With ωB97M-V//r²SCAN+rVV10, we obtain for SiF$_4$ on the unhydroxylated, clean rutile SnO$_2$(110) slab (molecular adsorption, coverage 0.78 nm⁻²) (remark: not checked against measurements; depends on the slab's thickness; at best metastable, as a reacted form is lower in r2SCAN+rVV10) an adsorption energy (negative if bound) of -1.00 eV.